{"formula": "Cl substituting for Ni at the (011) twin boundary in MnP-type NiSi", "case": "substituting on the most open Ni site, one solute atom per 0.66 nm²", "xc": "DFT (r2SCAN)", "remark": "not checked against measurements", "impurity segregation energy with respect to a substitutional lattice site in bulk NiSi (negative if bound) [eV]": -0.72}